First-principles data

Within r2SCAN+rVV10, Tl(10-11) on top of hexagonal Si3N4(10-10) (remark: this method failed a lab check: work of separation) is found to have a work of separation of 1.27 J/m².
Within r2SCAN+rVV10, CoAl(110) on top of Cu(111), coincidence cell 4 is found to have a work of separation of 3.49 J/m², a shortest distance across of 2.33 Å and a contact potential of -0.0534 eV.
Within r2SCAN+rVV10, CoAl(110) on top of TaN(10-10) [P-6m2] is found to have a work of separation of 2.49 J/m², a shortest distance across of 1.92 Å and a contact potential of -0.497 eV.
Rh2P(111) on top of SrGa2Te4(010) was studied in r2SCAN+rVV10 (remark: this method failed a lab check: work of separation), where its work of separation equals 0.811 J/m².
Within r2SCAN+rVV10, HoAs(100) on top of Ru(0001), coincidence cell 2 is found to have a work of separation of 2.64 J/m², a shortest distance across of 2.51 Å and a contact potential of -1.14 eV.
Au(111) on top of CaCl2(100) was studied in r2SCAN+rVV10 (remark: this method failed a lab check: work of separation), where its work of separation equals 0.335 J/m².
MgSe(100) on top of BaSiO3(001) was studied in r2SCAN+rVV10, where its work of separation equals 0.741 J/m², its shortest distance across equals 2.01 Å and its interface dipole equals 2.10 eV.
RbSmO2(0001) on top of hexagonal MoTe2(0001) was studied in r2SCAN+rVV10, where its work of separation equals 0.288 J/m², its shortest distance across equals 3.95 Å and its interface dipole equals -2.53 eV.